{"compound": "ordered Cs1.5Rb0.5O", "space_group": "Pn-3m, cubic", "method": "MACE-MPA-0 (machine-learned potential)", "remark": "doubtful: the cell and its end members may not have kept one structure", "mixing energy relative to Rb2O and Cs2O in the Fm-3m structure [meV atom⁻¹]": 15.67}
{"compound": "CsRbO", "space_group": "F-43m", "method": "DFT-LDA", "remark": "doubtful: it includes the strain energy of another functional's geometry", "mixing energy relative to Rb2O and Cs2O in the Fm-3m structure [meV atom⁻¹]": 3.298}